Calculated properties

VRbCl₅ in Imm2, no. 44
functional: r2SCAN+U+rVV10
NN V–Cl separation: 2.20 Å
NN Rb–Cl separation: 3.16 Å

AlAu₂Y in P6₃/mmc, no. 194
functional: r2SCAN
NN Au–Al separation: 2.71 Å
NN Y–Au separation: 3.01 Å

Bi₅InCa₂ in Cmmm, no. 65
functional: r2SCAN+rVV10
NN In–Bi separation: 3.30 Å
NN Ca–Bi separation: 3.40 Å
Bi–Bi nearest-neighbor distance: 3.44 Å

Ga₄Zr₃Y₂ in P2₁/c, no. 14
functional: r2SCAN
Ga–Ga nearest-neighbor distance: 2.58 Å
NN Zr–Ga separation: 2.76 Å
NN Y–Ga separation: 2.98 Å

IrLaSb in I4₁md, no. 109
functional: r2SCAN+rVV10
NN Ir–Sb separation: 2.59 Å
NN La–Ir separation: 3.21 Å

Bi₅Rh₅Nb₄ in I4̄, no. 82
functional: r2SCAN
NN Nb–Rh separation: 2.57 Å
NN Rh–Bi separation: 2.68 Å

YRh4B in P6/mmm
functional: r2SCAN
NN Rh–B separation: 2.15 Å
Rh–Rh nearest-neighbor distance: 2.65 Å
NN Y–Rh separation: 3.05 Å

Pt₉Ca₃GeB₂ in P3̄m1, no. 164
functional: r2SCAN
NN Pt–B separation: 2.09 Å
NN Pt–Ge separation: 2.51 Å
NN Ca–Pt separation: 2.86 Å